FeReO₅ (C2/c)
functional: r2SCAN+U
largest atomic moment: 3.69 μB
magnetisation: 0.00 T
lead of parallel spins over the best other order: -217 meV per magnetic atom

LaAcFe₂O₆ (R-3)
functional: r2SCAN+U
largest atomic moment: 3.92 μB
magnetisation: 0.00 T
lead of parallel spins over the best other order: -261 meV per magnetic atom